Calculations on S trapped at a vacancy of Si in Ni2Si (space group Pnma) (S next to 9 Ni) with RPBE on rescaled r2SCAN geometries (remark: not checked against measurements; the small cell strains the interstitial, raising its energy) yield a binding energy of interstitial S to the vacancy (positive if they attract, without zero-point energy) of 3.94 eV and a binding energy of interstitial S to the vacancy (positive if they attract, with zero-point energy from r2SCAN) of 3.95 eV.

With r²SCAN, we obtain for one S atom captured by the Si monovacancy in orthorhombic TiSi2 (titanium disilicide) (space group Cmcm) (most stable of the nonequivalent Si vacancy sites, S with 8 Si and 4 Ti neighbors) (remark: not checked against measurements; includes the vacancy's move to another kind of site) a binding energy of interstitial S to the vacancy (positive if they attract, without zero-point energy) of 4.71 eV and a binding energy of interstitial S to the vacancy (positive if they attract, with zero-point energy) of 4.74 eV.